First-principles data

DFT-r2SCAN predicts that Ca₅LaIn₆ (space group Cmmm, No. 65) has an elastic modulus c44 of 38.5 GPa, an elastic modulus c55 of 39.6 GPa and an elastic modulus c66 of 8.6 GPa.
DFT-r2SCAN gives YRh₂GeSi (space group I4mm, No. 107) an elastic modulus c11 of 249 GPa, an elastic modulus c12 of 121 GPa, an elastic modulus c13 of 100 GPa, an elastic modulus c33 of 245 GPa, an elastic modulus c44 of 84.9 GPa and an elastic modulus c66 of 117 GPa.
DFT-r2SCAN gives LaYNi₂ (space group Pmc2₁, No. 26) an elastic modulus c11 of 95.7 GPa, an elastic modulus c12 of 69.8 GPa, an elastic modulus c13 of 62.1 GPa, an elastic modulus c22 of 92.1 GPa, an elastic modulus c23 of 49.8 GPa and an elastic modulus c33 of 86.1 GPa.
DFT-r2SCAN predicts that Ca₂Mn₃CuGe₄ (space group P-4m2, No. 115) has an elastic modulus c11 of 141 GPa, an elastic modulus c12 of 23.4 GPa, an elastic modulus c13 of 43.5 GPa, an elastic modulus c33 of 148 GPa, an elastic modulus c44 of 50.3 GPa and an elastic modulus c66 of 36.7 GPa.
DFT-r2SCAN predicts that Ti₂GaC (space group R3m, No. 160) has an elastic modulus c11 of 322 GPa, an elastic modulus c12 of 74.1 GPa, an elastic modulus c13 of 63.2 GPa, an elastic modulus c33 of 292 GPa, an elastic modulus c44 of 98.6 GPa and an elastic modulus c14 of -1.8 GPa.
DFT-r2SCAN predicts that Mg₂MnN₃ (space group Cmc2₁, No. 36) has an elastic modulus c44 of 87.3 GPa, an elastic modulus c55 of 80.5 GPa and an elastic modulus c66 of 54.9 GPa.
r²SCAN+rVV10 predicts that Rb₂PdSe₂ (space group Immm, No. 71) has an elastic modulus c44 of 15.8 GPa, an elastic modulus c55 of 5.0 GPa and an elastic modulus c66 of 26.3 GPa.
r²SCAN+rVV10 predicts that C₁₈H₃₂CuN₂O₈P₂ (space group P-1, No. 2) has an elastic modulus c24 of -0.4 GPa, an elastic modulus c25 of -0.7 GPa, an elastic modulus c26 of -7.7 GPa, an elastic modulus c34 of 6.2 GPa, an elastic modulus c35 of -26.9 GPa and an elastic modulus c36 of -4.0 GPa.